DFT results

Q: What does PBEsol ΔSCF on r²SCAN+rVV10 geometries give for a surface O atom (bonded to 2 H and Hf; donating an H bond to O; 0.2 Å above the adsorbate-free surface's top heavy atom) beside intact adsorbed W(CO)6 on hydroxylated monoclinic HfO₂ (-111) facet with 2.3 terminal OH and 2.3 μ-OH groups per nm² (coverage = 0.76/nm2) (remark: its lab check passed, but had no case like this; a bond of the surface opens)?
A: The O 1s core-electron binding energy (CEBE) from the adsorbate-free substrate's vacuum level on a scale anchored to one measured line is 539.37 eV and the O 1s CLS relative to the substrate component is 4.02 eV.

Task: estimate the r²SCAN ΔSCF on r²SCAN+rVV10 geometries result for a surface O atom (bonded to 2 Al; 4.9 Å below the adsorbate-free surface's top heavy atom) beside reacted MoF6 (split into F5MoO (with O from the slab, with no bond to the surface) and F (on Al)) on a-Al₂O₃ with OH coverage of 7.2 nm⁻² (coverage = 0.90/nm2) (remark: its lab check passed, but had no case like this; one small patch, and a learned potential made the glass; the surface is metastable, as it has a lower form; includes a rearrangement of the slab; other products may be lower).
Answer: O 1s core-electron binding energy (CEBE) from the adsorbate-free substrate's vacuum level on a scale anchored to one measured line 534.51 eV, O 1s CLS relative to the substrate component -1.52 eV, O 1s CLS in the initial-state approximation, relative to the substrate peak -1.47 eV and screening component of the substrate-referenced oxygen 1s binding-energy shift -0.05 eV

Task: estimate the PBEsol ΔSCF on r²SCAN+rVV10 geometries result for an O atom (in Cl3GaHHfO2; bonded to H and Ga; accepting an H bond from O) of the adsorbed product of the step Ga-O-H* + HfCl4 → Ga-O-HfCl3* + HCl (earlier: GaMe3 binds at O-H and loses Me as CH4, then H2O replaces the grafted group's Me with OH, releasing CH4 (twice)) on α-cristobalite SiO2(101) with 4.9 single silanols per nm² (coverage 0.61 per nm²) (remark: its lab check passed, but had no case like this; the product may have lower forms).
Answer: O 1s core-electron binding energy (CEBE) from the adsorbate-free substrate's vacuum level on a scale anchored to one measured line 537.92 eV and O 1s CLS relative to the substrate component -0.02 eV